First-principles data

CuCo5Se8 [F-43m] | r²SCAN | states at the Fermi level per eV per atom of its element (Cu 3d): 0.17 | states at the Fermi level per eV per atom of its element (Co 3d): 0.26 | states at the Fermi level per eV per atom of its element (Se 4p): 0.25
Cs3NpCl6 [C2/m] | r2SCAN+U | energy above hull: 27 meV/atom | density: 3.48 g/cm³
Al1 Cu4 Zr5 [P4/mmm, #123] | r²SCAN | interband ε2 (3 eV): 11 | interband ε2 (5 eV): 9.8
PdC10N2H10Cl2 [P-1] | r2SCAN+rVV10 | calculated band gap: 2.7 eV
Cu2 K3 O4 [Cmcm, #63] | r²SCAN | gap slope with pressure: -12.9 meV/GPa | calculated gap slope with log volume: 0.57 eV | calculated least direct gap slope with log volume: 0.78 eV | log moment slope with log volume: 0.06 | hydrostatic bulk modulus: 44.4 GPa
hexagonal LaBr3 [P63/m] | r2SCAN+rVV10 | distance to the next valence band: 0.00 eV
Cl5 Os1 Tl1 [P1̄, #2] | r2SCAN+rVV10 shifted to the HSE06 gap | refractive index at 589 nm (at 41° from a): 2.46 | refractive index at 589 nm (at 14° from b): 2.73 | refractive index at 589 nm (at 45° from c): 2.89
Heusler Rh₂MnGe [Fm3̄m, #225] | r²SCAN | interband ε2 (3 eV): 11 | interband ε2 (5 eV): 9.6
Al2 Ba3 Ce1 O8 [P3̄m1, #164] | r²SCAN | hole mass (in the ab plane): 7.8 m_e | hole mass (along c): 5.4 m_e
Mn5Fe5Si6 [Amm2] | r²SCAN | volume: 12 Å³/atom
Fe2 Ir3 Rh1 [Cmcm, #63] | r²SCAN | resistivity times mean free path along worst axis: 15.2 ×10⁻¹⁶ Ω m²
C9H7CrNO3 [P-1] | r2SCAN+rVV10 shifted to the HSE06 gap | refractive index at long wavelengths: 1.93 | electronic permittivity: 3.73 | refractive index at 589 nm: 2.01 | birefringence at long wavelengths: 0.137 | birefringence at 589 nm: 0.174 | Abbe number: 17
C₁₆H₂₄CoKO₁₀ [R3, #146] | r2SCAN+rVV10 | nearest neighbours (H–C): 1.10 Å | nearest neighbours (C–O): 1.16 Å | nearest neighbours (Co–C): 1.74 Å | nearest neighbours (K–O): 2.80 Å
Si2 V3 W3 [R32, #155] | r²SCAN | volume: 14 Å³/atom
La2 Pd1 Pt2 [Immm, #71] | r²SCAN | permittivity at 633 nm (ε1): 2.5 | permittivity at 633 nm (ε2): 14
F9 Ni1 Tl3 Zn2 [P3̄m1, #164] | HSE | calculated band gap: 4.7 eV
Au4 Pd3 Ti2 [C2/m, #12] | r²SCAN | mean Bader basin volume (Ti): 9.8 Å³ | mean Bader basin volume (Pd): 16.4 Å³ | mean Bader basin volume (Au): 18.7 Å³
Ce1 In1 Rh1 [P6̄2m, #189] | r²SCAN | site moments (Ce): 0.84 μB
potassium thiogallate [C2/c, #15] | r²SCAN | formation energy: -1.2 eV/atom
Au3 Zn2 Zr1 [P3̄m1, #164] | r²SCAN | plasma frequency: 4.04 eV | rms Fermi velocity: 5.22 ×10⁵ m/s | resistivity times mean free path: 17.5 ×10⁻¹⁶ Ω m² | lowest plasma frequency: 3.53 eV | highest plasma frequency: 4.27 eV | resistivity times mean free path along best axis: 16.0 ×10⁻¹⁶ Ω m²
CaY3Pt4 [Pm] | r²SCAN | colour CIELAB (L*): 73 | colour CIELAB (a*): 4 | colour CIELAB (b*): -3 | colour CIELAB (C*): 5
Cl1 Cu1 H2 K1 O6 Se2 [P2/c, #13] | r²SCAN | nearest neighbours (H–O): 1.00 Å | nearest neighbours (Se–O): 1.70 Å | nearest neighbours (Cu–O): 1.96 Å | nearest neighbours (Cu–Cl): 2.62 Å | nearest neighbours (K–O): 2.77 Å
Ag1 Fr2 I6 Sb1 [Fm3̄m, #225] | r2SCAN+rVV10 | calculated band gap: 0.5 eV
TiV2PtN [P4/mmm] | r²SCAN | electrons per atom (filled shells, Ti 3d): 2.7 | band centre from the Fermi level (filled shells, Ti 3d): -2.46 eV | electrons per atom (filled shells, V 3d): 3.7 | band centre from the Fermi level (filled shells, V 3d): -1.97 eV | electrons per atom (filled shells, Pt 5d): 8.9 | band centre from the Fermi level (filled shells, Pt 5d): -3.68 eV